Simulation summary

When Cd₂OS (Cmc2₁) is calculated with PBEsol, the volume is 18.6 Å³ per atom. When substitutional tungsten on the titanium site (WTi) in LiNbO3-type magnesium metatitanate (R3c) (1 in 8) is calculated with r2SCAN, the net magnetic moment of the simulation cell (spin only) is 1.999 μ_B. When substitutional aluminum on the gallium site (AlGa) (next to 3 As and 1 P) in As₇Ga₃In₅P (Pmm2) (1 in 6) is calculated with r2SCAN, the computed widest band gap in the vicinity of the Fermi level is 0.394 eV and the computed occupied-unoccupied gap is 0.394 eV. We ran r2SCAN on BaSrTi2Sn4O12 (I4mm) and found that its E_form is -2.44 eV atom⁻¹. When substitutional tellurium on the iodine site (TeI) (site 1 of 2) in caesium chromium triiodide (CsCrI₃) (Pbcn) (1 in 24) is calculated with PBEsol, the substitutional energy is 0.89 eV. We ran HSE12s on the (001) surface plane of Ti-Ta-W-Mo compound Ti₂TaW₂Mo₄ (C2/m) (13.4 Å film) and found that its density of states N(E) averaged over approximately EF ± 0.2 eV is 0.732 states/eV per atom. When a neutral tellurium monovacancy (v_Te) (site 1 of 3) in Mo₂S₅Te₃V₂ (P3m1) (36-atom cell) is calculated with rVV10, the density of states N(E) averaged over approximately EF ± 0.4 eV is 0.464 states/eV per atom, the spin polarization P close to the Fermi level is -18.04 %, the net magnetic moment of the simulation cell (spin only) is 4.597 μ_B and the largest single-site spin moment (m_max) is 0.750 μ_B. We ran PBEsol on the Hf-Mo-Fe compound Hf₅MoFe₄ (P4/mmm) and found that its density of states N(E) averaged over approximately EF ± 0.2 eV is 0.558 states/eV per atom, its Voigt–Reuss–Hill shear modulus is 79.86 GPa, its VRH Young's modulus is 209.3 GPa, its C11 is 318.2 GPa, its C12 is 129.3 GPa and its C13 is 107.2 GPa. When the Cd₃SeTe₄Zn₂(100) surface (Imm2) (8.8 Å film) is calculated with HSE06, the electron affinity χ is 3.54 eV. When neutral tin on the iridium site (SnIr) (4-fold site) in Ba-Ir-Ga-Sn compound BaIr₂GaSn (P4/nmm) (30-atom cell) is calculated with PBEsol, the density of states N(E) averaged over approximately EF ± 0.4 eV is 0.554 states/eV per atom. We ran r2SCAN on the body-centered cubic vanadium metal(10-11) surface (10.2 Å film) and found that its density of states N(E) averaged over approximately EF ± 0.2 eV is 1.540 states/eV per atom. When TiCoSi₄ (titanium cobalt silicide) (R-3m) is calculated with r2SCAN, the density of states N(E) averaged over approximately EF ± 0.4 eV is 0.307 states/eV per atom. We ran r2SCAN on the Ti-Ni-Al compound TiNi₂Al₅ (I4/mmm) and found that its lattice parameter a is 3.916 Å, its c-axis lattice parameter is 14.26 Å, its density ρ is 4.559 g/cm³, its average nearest-neighbor distance is 2.496 Å and its minimum nearest-neighbour distance is 2.405 Å. When sodium metathioborate (NaBS₂) (R-3c) is calculated with HSE06, the computed widest band gap in the vicinity of the Fermi level is 3.587 eV and the computed occupied-unoccupied gap is 3.587 eV. We ran r2SCAN+SOC on neutral molybdenum on the tantalum site (MoTa) (site 1 of 2) in Ta₂WMoS₈ (tantalum tungsten molybdenum sulfide) (P3m1) (48-atom cell, from the pure elements) (remark: doubtful: it includes the strain energy of another functional's geometry) and found that its formation enthalpy is 0.50 eV. When a free-standing 2D crystal of germanium(II) oxide (GeO) is calculated with LDA, the IP is 5.98 eV. We ran r2SCAN+SOC on a neutral copper monovacancy (VCu) in Sr-Mg-Cu compound SrMgCu₂ (P6₃/mmc) (32-atom cell, from the pure elements) (remark: doubtful: it includes the strain energy of another functional's geometry) and found that its formation enthalpy is 0.47 eV. When the (001) surface plane of Y₂Sc₅N₇ (yttrium scandium nitride) (C2/m) (14.3 Å film) is calculated with r2SCAN, the electron affinity χ is 3.37 eV. When a neutral strontium monovacancy (VSr) (9-fold site) in Sr₃Pd₂As₃ (strontium palladium arsenide) (P2₁/m) (32-atom cell, from the pure elements) is calculated with PBEsol, the formation enthalpy is 3.47 eV. When a free-standing 2D crystal of magnesium telluride (MgTe) (R-3m) (2 layers) is calculated with PBEsol+D3(BJ), the electron affinity χ is 3.32 eV. We ran r2SCAN on P substituting for Hg in Cu2HgSnS4 (I-42m) (1 in 4) and found that its lattice parameter a is 5.579 Å, its c-axis lattice parameter is 10.92 Å, its mean distance between the dopant and its 4 nearest neighbours is 2.437 Å and its relative change in volume per atom is -0.639 %. We ran optPBE-vdW on the (110) surface plane of Pd-Au-Sn compound Pd₄AuSn (C2/m) (14.2 Å film) and found that its work function is 4.96 eV. We ran HSE06 on RbCdInI4Br2 (C2) and found that its E_form is -1.04 eV atom⁻¹. We ran AM05 on neutral niobium on the tungsten site (NbW) in Nb-W-Mo compound NbW₂Mo₅ (I4/mmm) (32-atom cell) and found that its density of states N(E) averaged over approximately EF ± 0.4 eV is 0.494 states/eV per atom.